DFT results

| formula | symmetry | system | functional | remark | result |
|---|---|---|---|---|---|
| PbMn2I6 | No. 12 | nanosheet, 1 layer | MS0 | - | total magnetic moment per atom 1.11 μB/atom |
| MgZrRhIn | No. 216 | (110)-oriented surface, 4.6 Å film | MS-B86bl | - | electron work function 3.74 eV |
| Hf3S2Se3Te | No. 8 | nanosheet, 1 layer | r2SCAN+D3(BJ) | - | formation energy per atom -1.48 eV per atom |
| Al3GaSb4O16 | No. 5 | - | DFT-PBEsol | - | cell volume per atom 10.3 Å^3/atom |
| Mo15Co | No. 221 | neutral Co-on-Mo antisite defect (Co_Mo) (site 1 of 4), 32-atom cell, Mo-rich | DFT-r2SCAN | doubtful | formation energy E_f -0.51 eV |
| Ti3RhIr8 | No. 10 | - | PET-OMat-S (machine-learned potential) | - | cell volume per atom 14.5 Å^3/atom |
| TaW2S6 | No. 8 | neutral vacancy on the S sublattice (V_S) (site 4 of 6), 27-atom cell | OFR2 | - | mean density of states in a window of roughly ±0.4 eV centred on EF 0.368 states/eV per atom |
| Ca2Ag5Zn2 | No. 123 | neutral interstitial Ca (Ca_i), 36-atom cell | DFT-r2SCAN | - | maximum host-atom displacement Δr_max 2.925 Å |
| InSbO3 | No. 148 | nanosheet, 2 layers | PBEsol+D3 | - | electron affinity 2.29 eV |
| TiTa2Si2 | No. 127 | (100)-oriented surface, 9.9 Å film | DFT-r2SCAN | - | electron work function 4.28 eV |
| Nb2CN | No. 194 | (11-20)-oriented surface, 4.7 Å film | DFT-HSE06 | - | mean density of states in a window of roughly ±0.2 eV centred on EF 0.378 states/eV per atom |
| Co3Cu | - | (11-20) thin film, about 7 Å thick ({110} on the underlying cubic axes), with Pd for the outermost Cu | DFT-PBEsol | - | electron work function 4.54 eV |
| TaW3S2Se6 | No. 187 | neutral Se-on-S antisite defect (Se_S), 48-atom cell | r2SCAN+D3(BJ) | - | average outward displacement of the defect's nearest neighbors 0.034 Å; maximum host-atom displacement Δr_max 0.036 Å |
| V7Mo2 | No. 12 | - | HISS | - | calculated band gap 0.00 eV |
| Cu6As2PS7 | Pm | far pair | DFT-r2SCAN | - | mean density of states in a window of roughly ±0.4 eV centred on EF 0.302 states/eV per atom; E_int of the pair (< 0 for attraction) -0.100 eV |
| Cd4Zn3SeS6 | No. 5 | middle pair | HISS | doubtful: it includes the strain energy of another functional's geometry | E_int of the pair (< 0 for attraction) 0.005 eV |
| AgCdInSe3 | No. 8 | Na replacing Cd (Na_Cd), 1 in 6 | DFT-PBEsol | - | substitutional energy -0.09 eV |
| CsMnBiCl6 | No. 149 | (11-20)-oriented surface, 6.8 Å film | DFT-HSE06 | - | average nearest-neighbor distance 2.537 Å; separation of the film's two opposite outermost atomic planes 8.190 Å; shortest interatomic distance 2.327 Å |
| Zr2TaGe2 | No. 127 | - | DFT-HSE06 | - | mean density of states in a window of roughly ±0.2 eV centred on EF 0.310 states/eV per atom |
| enargite-type Cu3SbS4 | - | Bi replacing Cu (Bi_Cu) (site 1 of 2), 1 in 12 | GAM | - | mean density of states in a window of roughly ±0.4 eV centred on EF 0.260 states/eV per atom |
| 4H(a)-TaSe2 | - | - | rVV10 | - | formation energy per atom -0.73 eV per atom |
| Ga2AlBP4 | P3m1 | neutral P-on-Al antisite, 32-atom cell | r2SCAN+rVV10 | doubtful | total spin moment per cell 0.230 Bohr magnetons; max. atomic spin moment ms 0.051 Bohr magnetons |
| La3Ta2N6 | No. 139 | - | r2SCAN+SOC | doubtful: it includes the strain energy of another functional's geometry | formation energy per atom -1.64 eV per atom |
| BaSr3O4 | No. 221 | As replacing O (As_O) (next to 6 Sr), 1 in 16 | DFT-PBEsol | - | substitutional energy 5.94 eV |